First-principles data

At the ωB97X-D3(BJ) level, the vapor-phase conversion of Pt(CH₃)F₅ and Al(CH₃)₃ into Pt(CH₃)₂F₄ and Al(CH₃)₂F by exchange of ligands (remark: a species has a lower, rearranged form; a species is a high-lying triplet, not what would really form) shows a reacting Pt-F bond length in reactant 1 of 1.98 Å, a BO_Mayer(Pt–F) of the reacting bond in reactant 1 of 0.68 and a Hirshfeld charge of Pt in the first reactant of 0.90 e.
At the ωB97X-D3(BJ) level, the post-reaction complex of the gas-phase protolysis Pt(CH₃O)F₅ + CH₃OH → Pt(CH₃O)₂F₄ + HF (on the triplet surface) shows a length of the Pt–F bond that is cleaved in the reaction of 3.67 Å, a Pt-F MBO (bond broken on reaction) of 0.03, a length of the H–O bond that is cleaved in the reaction of 2.95 Å, a H-O MBO (bond broken on reaction) of 0.00, a distance between the Pt and O atoms that become bonded in the reaction of 1.97 Å and a Pt-O Mayer bond order (bond formed by the reaction) of 0.68.
According to ωB97X-D3(BJ), the initial complex formed between PtF₆ and HBr in the gas phase before protolytic cleavage to PtBrF₅ and HF (on the triplet surface) has a length of the Pt–F bond that is cleaved in the reaction of 2.01 Å, a Pt-F MBO (bond broken on reaction) of 0.43, a length of the H–Br bond that is cleaved in the reaction of 1.43 Å, a H-Br MBO (bond broken on reaction) of 0.95, a distance between the Pt and Br atoms that become bonded in the reaction of 3.45 Å and a Pt-Br Mayer bond order (bond formed by the reaction) of 0.02.